Task: estimate the HSE06 on r2SCAN geometries result for an O atom (bonded to 4 In; 3.94 Å from the defect) at interstitial H (charge +1; as a hydroxyl; nearest metals In at 2.5 Å, In at 2.6 Å, In at 2.7 Å, In at 2.8 Å and Zn at 2.9 Å) in amorphous In-Zn oxide (In:Zn = 5:1) (remark: such values missed their lab check; a learned potential made the glass).
Answer: electric quadrupole coupling constant C_Q of the O-17 nucleus 2.54 MHz

Task: estimate the r2SCAN+rVV10 result for (benzene)(1,3-cyclohexadiene)ruthenium adsorbed on bare Mo(110) (coverage 0.89 per nm², intact) (remark: partly dissociated, with a bond stretched by over 18%).
Answer: maximum adsorption-induced Ru–C bond length change 2.298 Å and maximum adsorption-induced C–H bond length change 0.063 Å

Q: What does optB88-vdW//rev-vdW-DF2 give for C adatom on Ni-terminated δ-Ni$_{2}$Si(100) (b < a < c setting) with 13.4 Si nm⁻² preadsorbed (1.05 nm² surface supercell) (remark: the same calculation in rev-vdW-DF2 missed its lab check on clean surfaces)?
A: The formation energy referenced to gas-phase CH$_{4}$ and H$_{2}$ is 1.90 eV and the change in adsorption energy relative to the clean surface (positive = weaker binding) is -0.68 eV.

Task: estimate the DFT (r2SCAN) result for an O atom (bonded to 1 Ga and 3 Zn at 1.88 to 2.15 Å) (the lower in coupling of 2 such) in amorphous ternary oxide containing gallium and zinc in a mole ratio of 1 to 2 (non-defective cell, melt-quench realization 3) (remark: such values missed their lab check; a learned potential made the glass).
Answer: electric quadrupole coupling constant C_Q of the O-17 nucleus -2.66 MHz and quadrupolar asymmetry 0.35

Task: estimate the LAK on r2SCAN geometries result for an H atom (neighbours Ga at 1.62 Å (which has 3 O), Ga at 1.79 Å (4 O); nearest O at 2.54 and 2.55 Å) at an O vacancy holding one H (charge -1; as H on metal; the missing O was bonded to 3 Ga; nearest metals Ga at 1.8 Å, Ga at 1.8 Å, Ga at 2.5 Å, Ga at 3.4 Å and Ga at 3.7 Å) in amorphous Ga-Zn oxide (Ga:Zn = 5:1) (remark: such values missed their lab check, which had only other elements; a learned potential made the glass; metals trap two of the electrons).
Answer: ²H quadrupole coupling constant C_Q 0.086 MHz and quadrupolar asymmetry 0.15

Q: What does HSE06-D3(BJ)//r2SCAN+rVV10 give for the ligand transfer F* + SiCl2(CH3)2 → Cl* + SiFCl(CH3)2, which hands Cl to a top Zr atom (originally bonded to 6 F) on amorphous-phase ZrF$_{4}$ (surface unit cell of 1.39 nm²) (remark: not checked against measurements; one site of one small amorphous model)?
A: The adsorption energy before reaction (negative if bound) is -0.57 eV, the reaction energy at infinite separation of both reactants and products is -0.19 eV, the reaction energy to the adsorbed products, referenced to the separated reactants, excluding desorption is -0.84 eV and the product desorption energy is 0.65 eV.

Task: estimate the rev-vdW-DF2//r2SCAN+rVV10 result for the reaction 1/2 F2(g) → F(surface) on F adsorbed on clean Ir(100), coverage 10.2 nm⁻² (surface unit cell of 1.18 nm²) (remark: r2SCAN+rVV10 missed its lab check).
Answer: mean ΔE$_{rxn}$ from zero up to this coverage -2.56 eV and avg. reaction energy, initial coverage 6.8 nm⁻², final coverage as stated -2.30 eV

Task: estimate the harmonic transition-state theory on rev-vdW-DF2 result for the dissociation of Co(CO)$_{4}$* into Co(CO)$_{3}$* and CO* on the Co/Si-terminated CoSi(100) surface precovered with 13.7 Si atoms per nm² (1.17 nm² surface supercell) (remark: this method missed its lab check on clean surfaces' barriers; the saddle has no imaginary mode on a rigid slab; the surface itself rearranges; may be too fast, as any rise to the separated fragments isn't counted).
Answer: log10 of the reaction probability per gas-surface collision at 300 °C 0.0

Q: What does HISS give for H_i near the a-Al$_{2}$O$_{3}$/a-SiO$_{2}$ interface (on the a-SiO$_{2}$ side, 4.7 Å from interface 1, bonds: 1 O at charge +1, 1 Si at charge -1) (remark: one site in one model; includes a wider rearrangement of the stack; not converged with the cell's size; the same calculation in HSE06 missed its lab check)?
A: The Fermi level above the amorphous Al$_{2}$O$_{3}$ VBM at which charge states +1 and -1 have equal formation energy is 4.82 eV.

Task: estimate the rev-vdW-DF2 result for Ru(chd)(CO) adsorbed on Al/Ru-terminated RuAl(110) (chd: 1,3-cyclohexadiene).
Answer: shortest Ru–Al bond length between adsorbate and surface 2.53 Å, shortest Ru_ads–Ru_surf distance 2.68 Å, shortest C–Ru bond length between adsorbate and surface 2.04 Å, shortest H–Ru bond length between adsorbate and surface 2.02 Å, shortest C–Al bond length between adsorbate and surface 2.53 Å and shortest O–Ru bond length between adsorbate and surface 2.26 Å

Task: estimate the DFT (PBEsol) result for the band of the torsion of OH bonded to Ge (the lower in wavenumber of 2 such; one mode per cell) at the reacting site after the step O-H* + SiMe3(NMe2) → O-SiMe3* + HNMe2 on Ge(100)-(2×1), with one OH and one H on each dimer, and every OH on the same side of the row (1.3 nm² cell) (remark: not checked against measurements; the product may have lower forms).
Answer: infrared intensity per cell for polarization perpendicular to the surface 1.9 km/mol

Task: estimate the r2SCAN on HSE06 geometries result for C on O's site next to a vacancy of O in HfO2 (Pca21) (charge +3, spin 1/2, on the O site with 3 Hf at a mean 2.10 Å and the O site with 4 Hf at a mean 2.18 Å, about C1 symmetry, nucleus: O with 4 Hf at 2.12 to 2.32 Å, 2.77 Å from the atom with the most spin) (remark: the electron may be partly the host's own).
Answer: oxygen-17 quadrupole coupling constant (QCC) 1.00 MHz and Voronoi spin population of the atom 0.036 electrons

Task: estimate the hybrid DFT (HSE06) result for a vacancy–germanium defect pair ($\mathrm{v_{N}}$–$\mathrm{Ge_{Ga}}$) in Ga1 N1 (charge +1, spin 1/2, about C3v symmetry, nucleus: N with 4 Ga at 1.94 to 1.95 Å, 4.93 Å from the atom with the most spin, mean of 3 alike).
Answer: p contribution to the site's PAW-sphere spin magnetisation 0.025 electrons

Q: What does RPBE//rev-vdW-DF2 give for the reaction AlCpCl* → Al(Cp)* + Cl* on Al-terminated NiAl(100) (remark: this method puts whole depositions too far uphill; an adsorbate's ring lies on the surface, and has nearly left its metal)?
A: The reaction energy E$_{rxn}$, non-interacting separate adsorbates is -0.17 eV.

Q: What does r2SCAN+rVV10 give for one H$_{2}$S molecule on free-standing graphene with a hexavacancy formed by removing one six-membered ring (at the bottom of the physisorption potential well) (remark: the molecule can also react with the sheet)?
A: The centre-of-mass distance to the sheet's mid-plane is 2.32 Å, the in-plane distance from the molecule's centre of mass to the defect centre is 0.08 Å, the angle between the line from the molecule's S to the mean of its H and the normal that points away from the sheet is 176 degrees, the atoms-in-molecules (AIM) net charge of the molecule is 0.00 e, the minimum distance between H of the molecule and C of the sheet is 2.41 Å and the maximum S-H bond length of the molecule is 1.347 Å.

Task: estimate the r2SCAN-D4//ωB97X-D3(BJ) result for the product complex of the gas-phase ligand exchange VCl4 + Al(N(CH3)2)3 → V(N(CH3)2)Cl3 + Al(N(CH3)2)2Cl (doublet) (remark: not checked against measurements).
Answer: ΔH_298 with respect to the isolated reactants -241.3 kJ mol⁻¹

Task: estimate the r2SCAN+rVV10//rev-vdW-DF2 result for cyclo[C(C(CH)(CH$_{3}$))CHCHC(CH$_{3}$)(O)CHCH]* + O* → cyclo[C(C(CH)(CH$_{3}$))CCHC(CH$_{3}$)(O)CHCH]* + OH* on Ru(10-11) (remark: not checked against measurements).
Answer: reaction energy E$_{rxn}$, non-interacting separate adsorbates 0.19 eV

Task: estimate the transition-state theory with Eckart tunneling on r2SCAN-D4//ωB97X-D3(BJ) result for the gas-phase conversion of Si(OCH$_{3}$)$_{4}$ to SiI(OCH$_{3}$)$_{3}$ via protonolysis by HI with release of CH$_{3}$OH (remark: the same calculation in ωB97M-V missed its lab check on rates).
Answer: common logarithm of the high-pressure limiting rate coefficient in cm³ molecule⁻¹ s⁻¹ at 100 °C -25.3, common logarithm of the high-pressure limiting rate coefficient in cm³ molecule⁻¹ s⁻¹ at 200 °C -22.9, common logarithm of the high-pressure limiting rate coefficient in cm³ molecule⁻¹ s⁻¹ at 300 °C -21.2 and common logarithm of the high-pressure limiting rate coefficient in cm³ molecule⁻¹ s⁻¹ at 400 °C -20.0

Task: estimate the DFT (r2SCAN) result for a boron–gold defect pair ($\mathrm{B_{Si}}$–$\mathrm{Au_{Si}}$) in Si (minimum-energy configuration at every charge state) (remark: the spin is unsure).
Answer: P$_{min}$ (q = 0), lowest principal value of the elastic dipole tensor P$_{ij}$ (P > 0 for expansion) -14.4 eV, median of the three elastic dipole tensor eigenvalues for the defect with charge 0 (positive when the crystal tends to expand) -14.0 eV and P$_{1}$ in the 0 charge state (elastic dipole principal values ordered P$_{1}$ ≥ P$_{2}$ ≥ P$_{3}$, positive for dilatation of the crystal) 0.4 eV

Q: What does PBEsol on rescaled r2SCAN geometries give for a freestanding 0.97-nm-diameter nanowire oriented along the [110] direction of tetragonal Al3 Hf1 (I4/mmm) (Al3Ti-type (D022), 24 atoms per axial period, composition Al$_{18}$Hf$_{6}$) (remark: this method missed its lab check on elements' work functions)?
A: The work function is 4.04 eV.

Task: estimate the optB88-vdW//rev-vdW-DF2 result for CH on Al/Co-terminated CoAl(110) with 14.3 preadsorbed Al atoms/nm² (0.91 nm² surface supercell) (remark: the same calculation in rev-vdW-DF2 missed its lab check on clean surfaces; the surface itself rearranges).
Answer: formation energy referenced to gas-phase CH$_{4}$ and H$_{2}$ 0.69 eV and change in adsorption energy relative to the clean surface (positive = weaker binding) -0.24 eV

Q: What does r2SCAN ΔSCF on r2SCAN+rVV10 geometries give for an O atom (bonded to O and 3 Zr of the surface) of adsorbed atomic O on hydroxylated m-ZrO$_{2}$(-111) at a bridging OH coverage of 4.5 nm⁻² (0.75 nm⁻² coverage) (remark: not checked against measurements; a bond of the surface opens; less sure, as electrons probably drifted into a level that the hole pulls down)?
A: The O 1s core-level shift with respect to O bound to 2 H atoms in gaseous H$_{2}$O is -2.93 eV and the final-state effect on the O 1s core-electron binding energy shift from O bonded to 2 H in gaseous H$_{2}$O is -4.08 eV.

Task: estimate the DFT (r2SCAN) result for K migration by the vacancy mechanism in VN (P-6m2) (on V's site, paired with a vacancy of V, rich limits set by the pure elements or spontaneous vacancies, ignoring other compounds) (remark: this method missed its lab check; a structure wasn't relaxed in its final electronic state; diffusion in real samples may be far faster).
Answer: V-rich activation energy for diffusion via equilibrium vacancies 6.30 eV and N-rich activation energy for diffusion via equilibrium vacancies 3.59 eV

Q: What does HSE06 at r2SCAN's lattice give for magnesium substituting for silicon in 4H-SiC (4H polytype, charge 0, C3v symmetry, local vibrational mode: the 2nd highest of 3, mostly of atoms other than the defect's Mg, 2-fold degenerate, in a phonon gap) (remark: its lab check passed, but had no case like this)?
A: The harmonic wavenumber for a supercell of 96 lattice sites with single-k-point sampling is 642 cm⁻¹.